Calculations on SiO2 (#92) (α-cristobalite structure, in shear on (011) along [100], other stresses relaxed) with r²SCAN (remark: past the first instability in r2SCAN) yield a true shear stress τ at γ = 49% of 17.6 GPa, a true shear stress τ at γ = 50.7% of 18.0 GPa, a true shear stress τ at γ = 52.5% of 17.9 GPa and a true shear stress τ at γ = 56% of 10.2 GPa.
Calculations on the etch step Cl(g) → Cl (on the site's own Si and its neighbour Si), with the surface's Si-Si (the named bond) parted (the first reaction of Cl• near the Si-Si dimer bond of (*Si)2(*SiCl)SiCl; doped with As; As in place of a subsurface Si, two bonds from the site) on Si(100)-(2×1), with one Cl on each dimer atom (1.18 nm² cell) with r2SCAN+rVV10 (remark: for very heavy doping, and the dopant's effect is uncertain by about 0.1 eV) yield a d(Si–Cl) of the new bond in the product of 2.62 Å.
Calculations on a manganese-on-germanium substitution (Mn_Ge) in rutile GeO2 (#136) with HSE (remark: this method missed its lab check on levels) yield a PL band width W(300 K) for hole capture by the -1 state of 0.73 eV.
With r²SCAN, we obtain for an O atom (bonded to 4 In; 3.97 Å from the defect) at an O vacancy holding two H (charge 0; as two H on metals; the missing O was bonded to 4 In; nearest metals In at 2.2 Å, In at 2.2 Å, In at 2.3 Å, In at 2.4 Å and Ga at 3.7 Å) in amorphous indium gallium oxide with an atomic In:Ga ratio of 2:1 (remark: such values missed their lab check; a learned potential made the glass; the sign means little, as η is near 1) a ¹⁷O QCC (C_Q) of -3.18 MHz and an asymmetry parameter η of the electric field gradient tensor of 0.92.
Calculations on a barium-on-boron substitution (Ba_B) in zinc blende BAs with HSE (remark: not checked against measurements) yield a zero-phonon line (ZPL) for hole capture at q = -1 of 0.98 eV, a lattice relaxation energy for hole capture by the -1 charge state of 0.18 eV, a mean energy of the phonons coupled to hole capture by a centre of charge -1 of 38 meV, a lower bound on the Huang–Rhys factor S for hole capture in charge state -1 of 4.8, a classical barrier for nonradiative hole capture in charge state -1 of 0.88 eV and a luminescence band maximum for radiative capture of a hole by the defect with charge -1 of 0.80 eV.
With HSE, we obtain for a defect pair of a sulfur-on-oxygen substitution and a tungsten-on-hafnium substitution (S_O–W_Hf) in m-HfO2 (charge -1, spin 3/2, on the O site with 3 Hf at a mean 2.08 Å, about C1 symmetry, nucleus: Hf with 7 O at 1.99 to 2.28 Å, 3.84 Å from the atom with the most spin) (remark: hardly checked against measurements for such a metal; the isotropic part lacks core polarization) a Hf-177 isotropic HFCC of 5.18 MHz and a dipolar ¹⁷⁷Hf hyperfine coupling constant T (A∥ = a_iso + 2T) of -0.36 MHz.
With LAK on r2SCAN geometries, we obtain for an O atom (bonded to 2 Ga and 1 Zn; 3.32 Å from the defect) at an O vacancy (charge +2; the missing O was bonded to 2 Ga and 1 Zn; nearest metals Zn at 2.5 Å, Ga at 2.9 Å, Ga at 2.9 Å, Zn at 2.9 Å and Ga at 3.1 Å) in amorphous gallium zinc oxide with an atomic Ga:Zn ratio of 1:1 (remark: such values missed their lab check; a learned potential made the glass; includes a lasting rearrangement of the glass) a ¹⁷O QCC (C_Q) of 4.10 MHz.
Calculations on sphalerite-type Al0.75Sc0.25N with Mg and Hf occupying 8.33% and 8.33% of the cation sublattice, respectively (stress-free, one quasi-random Al28Sc12Hf4Mg4N48 cell) with r2SCAN+rVV10 (remark: the same calculation in HSE06 missed its lab check) yield a calculated bandgap (counting any defect levels) of 2.6 eV.
With HSE, we obtain for a defect pair of a carbon-on-oxygen substitution and a scandium-on-hafnium substitution (C_O–Sc_Hf) in HfZrO4 (#7) (an ordered alloy, in its lowest form at each charge) (remark: the pair may not be bound; not checked against measurements) a charge-state -3 relaxation volume, Fermi level pinned to the valence band edge of 10.7 Å3, a relaxation volume for q = -3, EF at the CBM of 5.5 Å3, a slope of defect formation energy vs. (001) biaxial tensile strain, charge state -3, Fermi level at VBM of -149 meV/% and a strain coefficient of the formation energy for uniaxial stress along [100], tension positive, charge state q = -3, EF = VBM of 27 meV/%.
Calculations on an In atom (bonded to 5 O; 2.45 Å from the defect) at an O vacancy (charge 0; the missing O was bonded to 3 In and 1 Zn; nearest metals Zn at 1.8 Å, In at 1.8 Å, In at 2.5 Å, In at 2.7 Å and Zn at 3.8 Å) in amorphous indium zinc oxide with an atomic In:Zn ratio of 2:1 with r²SCAN (remark: not checked against measurements; a learned potential made the glass; with the core hole its sign may differ) yield an initial-state In 1s core-level binding energy shift relative to the In average in the defect-free film of 0.26 eV and an initial-state contribution to the In 1s binding energy shift, referenced to the same atom with no defect present of -0.19 eV.
Calculations on an O atom (neighbours Zn at 1.87 Å (which has 5 O), Zn at 1.94 Å (4 O), In at 2.19 Å (5 O), In at 2.32 Å (4 O); 4.29 Å from the defect) at an O vacancy holding one H (charge 0; as H on metal; the missing O was bonded to 2 In and 1 Zn; nearest metals Zn at 2.0 Å, In at 2.1 Å, In at 2.6 Å, Zn at 2.8 Å and Zn at 3.0 Å) in amorphous indium zinc oxide with an atomic In:Zn ratio of 1:5 with HSE06 on r2SCAN geometries (remark: a learned potential made the glass; it may ionize in a larger cell; this form is never the stable one in HSE06) yield a l = 0 component of the spin population in the atom's PAW augmentation sphere of 0.006 electrons and a p-orbital spin population in the atom's PAW sphere of 0.045 electrons.
With LAK on r2SCAN geometries, we obtain for Ge-doped ZnO (P63mc, 2.78% of Zn sites substituted, 1.2×10²¹ cm⁻³) (periodic array of neutral dopants, at the undoped r2SCAN lattice, site symmetry 3m, no spin-orbit coupling) (remark: the same calculation in HSE06 missed its lab check; another form is close in energy, and other methods may prefer it) a free-carrier optical mass for light polarised along c (rigid-band host, equal electron concentration) of 0.549 m₀ and an optical effective mass normal to c of the undoped host at the same electron density in the rigid-band approximation of 0.567 m₀.
With ωB97X-D3(BJ), we obtain for the reactant complex of the gas-phase abstraction CuI + SiCl3 → Cu + SiCl3I (doublet) a spin density summed over the first reactant's atoms of 0.46.
Calculations on a defect pair of a magnesium-on-gallium substitution and a tellurium-on-arsenic substitution (Mg_Ga–Te_As) in ZB GaAs (charge 0, atom: Mg with 3 As at 2.51 Å and 1 Te at 2.75 Å, part of the defect) with r²SCAN yield a net Bader charge on Mg in the ground state of 1.53 e.
With LAK on r2SCAN geometries, we obtain for an O atom (bonded to 1 In and 2 Ga; 2.69 Å from the defect) at an O vacancy holding one H (charge -1; as H on metal; the missing O was bonded to 1 In and 2 Ga; nearest metals Ga at 1.6 Å, Ga at 2.0 Å, In at 2.2 Å, Ga at 3.3 Å and Ga at 3.3 Å) in amorphous indium gallium oxide with an atomic In:Ga ratio of 1:5 (remark: such values missed their lab check; a learned potential made the glass; metals trap two of the electrons, and in HSE06 such forms are almost never as stable as charge +1) a ¹⁷O QCC (C_Q) of 3.70 MHz.
Calculations on an arsenic-on-zinc substitution (As_Zn) in wurtzite ZnO (charge +3) with HSE06 (partly with r2SCAN force constants) + T-matrix (remark: not checked against measurements; the defect's scattering is probably a little low; a charged defect's resonance can depend on the cell's size) yield a lowest phonon scattering resonance frequency (sharp or broad) from phase-shift analysis of 2.2 THz.